First-principles data

- reaction Ru(cymene)(chd)* → Ru(chd)* + cymene* on Ru(0001) precovered with 0.6 cymene per nm², 1.59 nm² cell, chd: 1,3-cyclohexadiene, cymene: p-cymene: r2SCAN+rVV10//rev-vdW-DF2 (remark: the same calculation in rev-vdW-DF2 missed its lab check on clean surfaces' barriers; the barrier may be too high, as the path starts above the reactants' lowest state) barrier height from the adsorbed reactant to the transition state 0.99 eV
- the reaction CH3CH2OH* → CH3CH2O* + H* on Mo(110) precovered with 10.7 F per nm², 1.12 nm² cell: r2SCAN+rVV10//rev-vdW-DF2 (remark: the same calculation in rev-vdW-DF2 missed its lab check on clean surfaces' barriers; the layer has a lower arrangement that the search missed; the barrier may be too high, as the path starts above the reactants' lowest state) barrier height from the adsorbed reactant to the transition state 0.76 eV, reverse activation barrier from the separately adsorbed products 2.00 eV, transition-state destabilization relative to the clean surface, both energies referenced to the gas (positive = less stable) 0.27 eV